[RPBE on r2SCAN geometries] adsorbate-free W(100), one impact of a neutral 25 eV He atom, incident along the normal, on a line that passes 1.36 Å from W at the top and 1.23 Å from W 1.5 Å below the top, slab at 0 K, at the moment of the greatest force on the projectile (remark: not checked against measurements; one trajectory, not a mean): relative potential energy (reference: substrate at rest, projectile far from the surface) = 16.43 eV
[r2SCAN meta-GGA] C(0001) (graphite), one impact of a neutral 14 eV Ar atom, incident at 60° from the normal, on a line that passes 1.80 Å from C at the top and 0.95 Å from C at the top, slab at 0 K, at the moment of the greatest force on the projectile (remark: not checked against measurements; one trajectory, not a mean): relative potential energy (reference: substrate at rest, projectile far from the surface) = 2.98 eV